DFT results

Si(110) covered with hydrogen except at the reacting site, band of the bend of SiH bonded to Ge and two Si (2 modes per cell) beside the reacting site before the step Si2H6(g) → Si2H5* + H* (at two bonded surface atoms (bare Ge and bare Ge)), cell area 1.3 nm²
functional: PBEsol
remark: not checked against measurements; rough, from few k-points
IR band intensity per simulation cell (sum over both field directions parallel to the surface): 510 km/mol

hydroxylated α-Al2O3(0001), with 15.3 bridging OH per nm², band of the Mo-F stretch of F bonded to Mo (the higher in wavenumber of 2 such; one mode per cell) at the reacting site before the step O-H* + O-MoF5* → (O)2MoF4* + HF (earlier: MoF6 binds at O-H and loses F as HF), 1.4 nm² cell
functional: PBEsol
remark: not checked against measurements; rough, from few k-points
IR band intensity per simulation cell (sum over both field directions parallel to the surface): 67 km/mol

Ge(100)-2×1 saturated with one OH and one H per dimer (OH groups aligned on one side of the row), band of the bend of GeH bonded to three Ge (6 modes per cell) at the reacting site before the step O-H* + HfCl4 → O-HfCl3* + HCl, cell area 1.3 nm²
functional: r²SCAN+rVV10
remark: not checked against measurements
IR band intensity per simulation cell (electric field along the surface normal): 2.4 km/mol

a-SiO2 terminated by OH at an areal density of 4.1 nm⁻², band of the rock of CH3 bonded to Si (the highest in wavenumber of 3 such; 2 modes per cell) at the reacting site after the step O-H* + SiMe3(OMe) → O-SiMe2(OMe)* + CH4, cell area 1.5 nm²
functional: PBEsol
remark: not checked against measurements; one small patch, and a learned potential made the glass; the product may have lower forms
IR band intensity per simulation cell (electric field along the surface normal): 45 km/mol

β-Si3N4(0001) with 6.0 NH2 and 6.0 NH per nm², band of the antisymmetric Si-N stretch of N bonded to Hf and two Si (one mode per cell) at the reacting site after the step N-HfCl3* + N2H4 → N-HfCl2(NHNH2)* + HCl (earlier: HfCl4 binds at N-H and loses Cl as HCl), 1.5 nm² cell
functional: r²SCAN+rVV10
remark: not checked against measurements; the product may have lower forms
IR band intensity per simulation cell (electric field along the surface normal): 51 km/mol

amorphous InGaZnO4 with 6.9 OH per nm², band of the bend of OH bonded to Ga and In (the higher in wavenumber of 2 such; one mode per cell) at the reacting site after the step O-AlCl2* + H2O → O-AlCl(OH)* + HCl (earlier: AlCl3 monomer binds at O-H and loses Cl as HCl), 1.2 nm² cell
functional: rev-vdW-DF2
remark: not checked against measurements; one small patch, and a learned potential made the glass; the product may have lower forms
IR band intensity per simulation cell (electric field along the surface normal): 4.4 km/mol

bare Ru(0001), band of the C-H stretch of CH bonded to two C and two Ru (2 modes per cell) at the reacting site after the step RuCp2 → C10H9Ru* + H* (RuCp2 dissociates at a C-H bond of a ring), 1.0 nm² cell
functional: PBEsol
remark: not checked against measurements; the product may have lower forms
IR band intensity per simulation cell (electric field along the surface normal): 0.3 km/mol

adsorbate-free Cu(111), band of the twist of CH2 bonded to C and S (mixed with the rock of CH3 bonded to C; the higher in wavenumber of 2 such; one mode per cell) at the reacting site after the step EtSH → SEt* + H* (EtSH dissociates at a bond to H), cell area 0.9 nm²
functional: PBEsol
remark: not checked against measurements; the product may have lower forms
IR band intensity per simulation cell (electric field along the surface normal): 0.3 km/mol